cadmium manganese sulfide Cd$_2$MnS$_3$ (P6$_3$mc, hexagonal) by r2SCAN+rVV10 (remark: not the ground state) => formation enthalpy -0.93 eV atom⁻¹
HfZrRh2As2 (P-4m2) by PET-OMat-S (machine-learned potential) => lowest zone-center optical phonon frequency (negative if imaginary) 119.2 cm^-1
tin mercury selenide SnHgSe$_2$ (P6$_3$mc, hexagonal) by rVV10 => lowest zone-center optical phonon frequency (negative if imaginary) 11.30 cm^-1
CaBi2HfO6 (R3), -3.6% biaxial strain in the (0001) plane, other dimensions held by DFT (r2SCAN) (remark: without LO-TO splitting) => maximum zone-center phonon frequency (no LO-TO splitting) 702 cm^-1
BaYCuSe3 (Cmcm), -2% biaxial strain in the (001) plane by DFT (r2SCAN) (remark: without LO-TO splitting) => maximum zone-center phonon frequency (no LO-TO splitting) 210 cm^-1
Pt-Au compound Pt$_2$Au (Fd$\bar{3}$m, cubic) by r2SCAN+rVV10 => mean atomic volume 16.8 Å³ per atom
Sc$_4$Se$_3$STe$_2$ (C2, monoclinic), -2% biaxial strain in the (010) plane by hybrid DFT (HSE06) => computed VBM–CBM gap 1.29 eV
Fe$_6$SbSi (P4/mmm, tetragonal) by DFT (r2SCAN) (remark: doubtful: it relaxed to a cell whose proportions differ from the given one's by over 8%) => K$_0$ 115 GPa
CdGaAlSe3Te (P1) by DFT (r2SCAN) => lowest zone-center optical phonon frequency (negative if imaginary) 58.51 cm^-1, average high-frequency dielectric constant 6.420, direction-averaged n(0) 2.534
Sc-Ag-Zn-Al compound ScAgZnAl (F$\bar{4}$3m, cubic) by PBEsol+SOC => mean atomic volume 16.6 Å³ per atom
Co-Ru-Ni compound CoRu$_3$Ni$_4$ (P4/mmm, tetragonal), on the lattice of CoPt3Ni4 by MACE-MPA-0 (machine-learned potential) => lowest zone-center optical phonon frequency (negative if imaginary) 70.36 cm^-1
CrCdGaF6 (P312) by LDA+U (remark: doubtful: it relaxed to a cell whose proportions differ from the given one's by over 8%) => single-crystal elastic constant C33 30.64 GPa, single-crystal elastic constant C44 13.71 GPa, max. atomic spin moment m$_s$ 2.538 μB, Poisson's ratio ν$_H$ in the Hill approximation 0.377, v$_L$ (polycrystal) 3.589 km s⁻¹, transverse sound velocity v$_t$ of the polycrystalline aggregate 1.594 km s⁻¹
GaAl$_3$PSb$_3$ (Cm, monoclinic) by PET-OMat-S (machine-learned potential) => elastic Debye temperature θ$_D$ 300.5 K
Fr$_2$Au$_6$SeS$_3$ (Cm, monoclinic) by DFT (PBEsol) => K$_0$ 12 GPa
RbNiAsF$_6$ (P3, trigonal) by DFT (PBEsol) => single-crystal elastic constant C44 12.65 GPa, max. atomic spin moment m$_s$ 1.652 μB, Poisson's ratio ν$_H$ in the Hill approximation 0.338, v$_L$ (polycrystal) 3.440 km s⁻¹, transverse sound velocity v$_t$ of the polycrystalline aggregate 1.702 km s⁻¹, elastic Debye temperature θ$_D$ 221.1 K
Al$_2$GeS (I$\bar{4}$2d, tetragonal), -0.5% biaxial strain in the (110) plane by SevenNet-l3i5 (machine-learned potential) => lowest zone-center optical phonon frequency (negative if imaginary) 85.89 cm^-1
Ba2 La1 O6 Ru1 (R-3), +2% uniaxial strain along [0001] by DFT (r2SCAN) (remark: not the ground state; without LO-TO splitting) => maximum zone-center phonon frequency (no LO-TO splitting) 739 cm^-1
Ni-Cu compound NiCu$_5$ (P2/m, monoclinic) by DFT (PBEsol) (remark: without LO-TO splitting) => maximum zone-center phonon frequency (no LO-TO splitting) 273 cm^-1
RbKSe (Pnma) by MACE-MPA-0 (machine-learned potential) => K$_0$ 16 GPa
orthorhombic RuB$_2$, +1% biaxial strain in the (100) plane by MACE-MPA-0 (machine-learned potential) => lowest zone-center optical phonon frequency (negative if imaginary) 140.1 cm^-1
magnesium aluminum telluride MgAl$_2$Te$_4$ (I$\bar{4}$, tetragonal) by DFT (PBEsol) => K$_0$ 29 GPa
gallium aluminum oxide Ga$_2$Al$_3$O$_8$ (C2/m, monoclinic), +2% biaxial strain in the (010) plane, other dimensions held by DFT (PBEsol) (remark: without LO-TO splitting) => maximum zone-center phonon frequency (no LO-TO splitting) 720 cm^-1
Ca4Si2Se7S (Pm), +1.6% biaxial strain in the (100) plane, other dimensions held by hybrid DFT (HSE06) => computed VBM–CBM gap 3.36 eV
chalcopyrite CuBSe$_2$, -3% uniaxial strain along [001] by PBEsol+D3 => computed VBM–CBM gap 1.35 eV